Computed values

With r2SCAN with HSE06 band edges, we obtain for C_{O} in dysprosia (Dy2O3) (space group #206) (remark: an unsure finite-size correction; a charge may not be stable; the host's gap may be too narrow; 4f levels left out) an E(4+/3+) - E_VBM of 2.41 eV and an E_CBM - E(4+/3+) of 3.04 eV.